{"compound": "Nb2InC", "space_group": "P-3m1", "method": "r2SCAN", "ρ [g/cm³]": 8.03, "energy above the convex hull of competing phases [meV per atom]": 119, "cohesive energy of the solid [eV atom⁻¹]": 6.13, "DOS(EF) [per eV per atom]": 0.77, "measured": "Nb2InC (P63/mmc): density = 8.29 g/cm³ (X-ray diffraction)"}
{"compound": "NiAg2In6", "space_group": "P-3m1", "method": "PBEsol", "ρ [g/cm³]": 8.10, "energy above the convex hull of competing phases [meV per atom]": 30, "DOS(EF) [per eV per atom]": 0.38}
{"compound": "Y2CdGa3Ge", "space_group": "P21/m", "method": "r2SCAN", "ρ [g/cm³]": 6.48, "energy above the convex hull of competing phases [meV per atom]": 46, "cohesive energy of the solid [eV atom⁻¹]": 3.71, "DOS(EF) [per eV per atom]": 0.30}
{"compound": "BaLa2Ga5", "space_group": "R-3m", "method": "r²SCAN+rVV10", "ρ [g/cm³]": 5.86, "energy above the convex hull of competing phases [meV per atom]": 12, "cohesive energy of the solid [eV atom⁻¹]": 3.96, "DOS(EF) [per eV per atom]": 0.56}
{"compound": "Re3C2", "space_group": "P-6m2", "method": "r2SCAN", "ρ [g/cm³]": 17.76, "cohesive energy of the solid [eV atom⁻¹]": 7.56, "DOS(EF) [per eV per atom]": 0.243}
{"compound": "TiV2WO10", "space_group": "Pc", "method": "r2SCAN", "ρ [g/cm³]": 3.79, "energy above the convex hull of competing phases [meV per atom]": 1, "cohesive energy of the solid [eV atom⁻¹]": 6.22}
{"compound": "LiBN", "space_group": "Immm", "method": "r²SCAN+rVV10", "ρ [g/cm³]": 1.93, "energy above the convex hull of competing phases [meV per atom]": 115, "cohesive energy of the solid [eV atom⁻¹]": 5.12, "DOS(EF) [per eV per atom]": 0.05}
{"compound": "Zr3TiWMnGe3", "space_group": "Immm", "method": "r2SCAN", "ρ [g/cm³]": 8.13, "energy above the convex hull of competing phases [meV per atom]": 60, "cohesive energy of the solid [eV atom⁻¹]": 5.62, "DOS(EF) [per eV per atom]": 0.50}
{"compound": "Cu8AlTa21Se43", "space_group": "P3", "method": "r²SCAN+D4", "ρ [g/cm³]": 7.47, "energy above the convex hull of competing phases [meV per atom]": 59, "DOS(EF) [per eV per atom]": 0.33}
{"compound": "pyrochlore Mn2Sb2O7", "method": "r²SCAN+U", "ρ [g/cm³]": 5.89, "energy above the convex hull of competing phases [meV per atom]": 33}
{"compound": "Zr2CuZn2Al", "space_group": "C2/m", "method": "PBEsol", "ρ [g/cm³]": 6.99, "energy above the convex hull of competing phases [meV per atom]": 21, "DOS(EF) [per eV per atom]": 0.77}
{"compound": "Pb12Ti10NbTcO36", "space_group": "Fmm2", "method": "r2SCAN", "ρ [g/cm³]": 7.70, "energy above the convex hull of competing phases [meV per atom]": 29, "cohesive energy of the solid [eV atom⁻¹]": 5.68}
{"compound": "BaSc6In7Te14", "space_group": "R-3", "method": "r²SCAN+rVV10", "ρ [g/cm³]": 5.72, "cohesive energy of the solid [eV atom⁻¹]": 3.89, "DOS(EF) [per eV per atom]": 0.08}
{"compound": "Ba2LaSc4In3O2", "space_group": "I4/mmm", "method": "r2SCAN", "ρ [g/cm³]": 5.31, "energy above the convex hull of competing phases [meV per atom]": 91, "cohesive energy of the solid [eV atom⁻¹]": 4.43, "DOS(EF) [per eV per atom]": 0.13}
{"compound": "Ag2MgP2S6", "space_group": "C2/c", "method": "r²SCAN+rVV10", "ρ [g/cm³]": 3.60, "energy above the convex hull of competing phases [meV per atom]": -8, "cohesive energy of the solid [eV atom⁻¹]": 3.63}
{"compound": "V2O5", "space_group": "C2/m", "method": "r²SCAN+D4", "ρ [g/cm³]": 3.41, "measured": "V2O5 (orthorhombic, Pmmn): density = 3.35 g/cm³ (theoretical density)"}
{"compound": "FeTh8Ru7Te8", "space_group": "F-43m", "method": "r²SCAN+rVV10", "ρ [g/cm³]": 10.35, "energy above the convex hull of competing phases [meV per atom]": 163, "cohesive energy of the solid [eV atom⁻¹]": 5.88}
{"compound": "L12 CrPt3", "space_group": "Pm-3m", "method": "r2SCAN", "ρ [g/cm³]": 17.85, "cohesive energy of the solid [eV atom⁻¹]": 5.47, "DOS(EF) [per eV per atom]": 1.25}
{"compound": "Ti3B2O", "space_group": "Cmmm", "method": "r2SCAN", "ρ [g/cm³]": 4.89, "cohesive energy of the solid [eV atom⁻¹]": 6.41, "DOS(EF) [per eV per atom]": 0.364}
{"compound": "KAlSi3CS6", "space_group": "R3m", "method": "r²SCAN+rVV10", "ρ [g/cm³]": 2.63, "energy above the convex hull of competing phases [meV per atom]": 126, "cohesive energy of the solid [eV atom⁻¹]": 4.62}
{"compound": "Sc6Nb2C7", "space_group": "P4332", "method": "r2SCAN", "ρ [g/cm³]": 4.51, "energy above the convex hull of competing phases [meV per atom]": 44, "cohesive energy of the solid [eV atom⁻¹]": 6.68, "DOS(EF) [per eV per atom]": 0.06}
{"compound": "Na3IrAu2Sn3", "space_group": "P-62m", "method": "r2SCAN", "ρ [g/cm³]": 8.70, "energy above the convex hull of competing phases [meV per atom]": 8, "cohesive energy of the solid [eV atom⁻¹]": 3.33, "DOS(EF) [per eV per atom]": 0.37}
{"compound": "Hf4AgB6Bi", "space_group": "P3m1", "method": "PBEsol", "ρ [g/cm³]": 11.73, "energy above the convex hull of competing phases [meV per atom]": 58, "DOS(EF) [per eV per atom]": 0.19}
{"compound": "HgPt4Te3", "space_group": "P63/mmc", "method": "r2SCAN", "ρ [g/cm³]": 11.68, "cohesive energy of the solid [eV atom⁻¹]": 4.00, "DOS(EF) [per eV per atom]": 0.28}
{"compound": "BaCu2TiS4", "space_group": "P3121", "method": "r²SCAN+rVV10", "ρ [g/cm³]": 4.23, "cohesive energy of the solid [eV atom⁻¹]": 4.79}
{"compound": "Ti3Cu2C2", "space_group": "R-3m", "method": "r2SCAN", "ρ [g/cm³]": 5.75, "energy above the convex hull of competing phases [meV per atom]": 102, "cohesive energy of the solid [eV atom⁻¹]": 5.85, "DOS(EF) [per eV per atom]": 0.36}
{"compound": "CsTi2Ta2Ru7Sb6", "space_group": "I-4m2", "method": "optB86b-vdW", "ρ [g/cm³]": 9.05, "energy above the convex hull of competing phases [meV per atom]": 117, "DOS(EF) [per eV per atom]": 0.52}
{"compound": "BaSrSn2Se4", "space_group": "P2", "method": "r²SCAN+rVV10", "ρ [g/cm³]": 5.13, "energy above the convex hull of competing phases [meV per atom]": 78, "cohesive energy of the solid [eV atom⁻¹]": 4.09}
{"compound": "Na2Sr3O4", "space_group": "R-3m", "method": "r²SCAN+rVV10", "ρ [g/cm³]": 4.36, "energy above the convex hull of competing phases [meV per atom]": 13, "cohesive energy of the solid [eV atom⁻¹]": 4.64}
{"compound": "Li17MnTiTa17O36", "space_group": "Cm", "method": "HSEsol", "ρ [g/cm³]": 9.62, "energy above the convex hull of competing phases [meV per atom]": 13}
{"compound": "Mn3SnGe2", "space_group": "P6/mmm", "method": "r2SCAN", "ρ [g/cm³]": 6.94, "energy above the convex hull of competing phases [meV per atom]": 82, "cohesive energy of the solid [eV atom⁻¹]": 3.52, "DOS(EF) [per eV per atom]": 0.44}
{"compound": "NaCu5", "space_group": "P6/mmm", "method": "r2SCAN", "ρ [g/cm³]": 6.66, "energy above the convex hull of competing phases [meV per atom]": 93, "cohesive energy of the solid [eV atom⁻¹]": 3.33, "DOS(EF) [per eV per atom]": 0.27}